DFT results

the reaction Ir(hfac)(CO)2* → Ir(CF3C(O)CC(CF3)O)(CO)2* + H* on Ir(211) precovered with 5.5 H per nm², 1.82 nm² cell, hfac: hexafluoroacetylacetonate
functional: RPBE//rev-vdW-DF2
Ea from the adsorbed reactant: 1.49 eV
ETS relative to the gas-phase reactant: 1.29 eV
ΔETS relative to the clean surface (gas-phase reference for both): 1.24 eV

reaction Rh(C2H4)2(Cp)* → Rh(cyclo[CCHCHCHCH])(C2H4)2* + H* on Rh(211) precovered with 7.9 NH per nm², surface cell area 1.78 nm²
functional: RPBE//rev-vdW-DF2
remark: the reactant is unbound in this method, so this means little
Ea from the adsorbed reactant: 1.47 eV

CH2CCH2O(ads) → CHCCH2O(ads) + H(ads) on the Co(0001) surface
functional: RPBE//rev-vdW-DF2
Ea from the adsorbed reactant: 0.38 eV

SiH3N(CH3)2* → SiH2N(CH3)2* + H* on tetragonal MoSi2(112), Si-terminated, 1.8 C6H6 nm⁻² precoverage, surface cell area 1.65 nm²
functional: optB88-vdW//rev-vdW-DF2
remark: the same calculation in rev-vdW-DF2 missed its lab check on clean surfaces' barriers; an adsorbed state may be short-lived; the barrier may be too high, as the path starts above the reactants' lowest state
Ea from the adsorbed reactant: 0.71 eV

reaction Al(N(CH3)2)(Cp)* → Al(N(CH3)2)* + (Cp)* on Al-terminated D023-ZrAl3(110)
functional: r2SCAN+rVV10//rev-vdW-DF2
remark: the same calculation in rev-vdW-DF2 missed its lab check
Ea from the adsorbed reactant: 0.64 eV

reaction H2* → 2 H* on Mo(321) precovered with 1.8 PhEt per nm², 1.67 nm² cell, PhEt: ethylbenzene
functional: optB88-vdW//rev-vdW-DF2
remark: the same calculation in rev-vdW-DF2 missed its lab check on clean surfaces' barriers; it may split as it lands
Ea from the adsorbed reactant: 0.02 eV

reaction HfH(cyclo[CCHCHCHCH])(NH)Cl* → HfH(cyclo[CCHCHCHCH])(NH)* + Cl* on Hf/N-terminated HfN(100)
functional: optB88-vdW//rev-vdW-DF2
remark: the same calculation in rev-vdW-DF2 missed its lab check
Ea from the adsorbed reactant: 0.35 eV

elementary step Ru(acac)2(CO)2* → Ru(CH3C(O)CHC(CH2)O)(acac)(CO)2* + H* on Ru(0001) with 15.7 Zn nm⁻² preadsorbed, 1.59 nm² cell, acac: acetylacetonate
functional: RPBE//rev-vdW-DF2
remark: the reactant is unbound in this method, so this means little
Ea from the adsorbed reactant: 2.88 eV

Ir(CH2CHCH2)* → Ir(CH2CHCH)* + H* on Si-terminated IrSi(011) (b < a < c) with 2.5 Cl nm⁻² preadsorbed, surface cell area 1.57 nm²
functional: rev-vdW-DF2
remark: this method missed its lab check on clean surfaces' barriers; the barrier may be too low, as DFT didn't follow the whole path
Ea from the adsorbed reactant: 1.94 eV
Ea,rev (from separately adsorbed products): 1.36 eV
ΔETS relative to the clean surface (gas-phase reference for both): 0.25 eV

reaction Ti(N(CH3)2)3(Cp)* → Ti(N(CH3)2)2(Cp)* + N(CH3)2* on Si-terminated C54-TiSi2(111) precovered with 4.4 I per nm², surface cell area 1.82 nm²
functional: optB88-vdW//rev-vdW-DF2
remark: the same calculation in rev-vdW-DF2 missed its lab check on clean surfaces' barriers; the layer rearranges into a higher form than its reference, and a lower one may exist
Ea from the adsorbed reactant: 0.86 eV
ETS relative to the gas-phase reactant: 0.04 eV

the reaction CoCp2* → Co(Cp)* + (Cp)* on Co/Si-terminated CoSi(100) precovered with 20.5 Co per nm², 1.56 nm² cell
functional: r2SCAN+rVV10//rev-vdW-DF2
remark: the same calculation in rev-vdW-DF2 missed its lab check on clean surfaces' barriers; the energy of spin polarization is rev-vdW-DF2's; it may split as it lands; the path may rise further; only an estimate, as no saddle converged; the slab's lower magnetic state isn't used; may be off by tenths of an eV, from the treatment of spin
Ea from the adsorbed reactant: 0.71 eV

cyclo[C(CH3)(SiCl)CHCHCHCH]* decomposition to adsorbed methylcyclopentadienyl and SiCl* over Si-terminated PtSi(011) (indexed with b < a < c)
functional: optB88-vdW//rev-vdW-DF2
remark: the same calculation in rev-vdW-DF2 missed its lab check; the surface itself rearranges
Ea from the adsorbed reactant: 0.54 eV

the reaction CH2OH* → CH2* + OH* on Al-terminated NiAl(100)
functional: r2SCAN+rVV10//rev-vdW-DF2
remark: the same calculation in rev-vdW-DF2 missed its lab check
Ea from the adsorbed reactant: 0.62 eV

the reaction Ru(EtCp)* → Ru(cyclo[C(CH2CH2)CHCHCHCH])* + H* on Al/Ru-terminated RuAl(110)
functional: rev-vdW-DF2
remark: this method missed its lab check
Ea from the adsorbed reactant: 0.64 eV

reaction CH* → C* + H* on Si-terminated tetragonal WSi2(112) precovered with 4.8 Cl per nm², surface cell area 1.24 nm²
functional: RPBE//rev-vdW-DF2
remark: the surface itself rearranges
Ea from the adsorbed reactant: 1.87 eV
Ea,rev (from separately adsorbed products): 0.61 eV
ΔETS relative to the clean surface (gas-phase reference for both): 0.17 eV

the reaction CHCHCCHC* → CHCCHC* + CH* on Si-terminated HfSi(210) (axes b < c < a)
functional: rev-vdW-DF2
remark: this method missed its lab check
Ea from the adsorbed reactant: 1.62 eV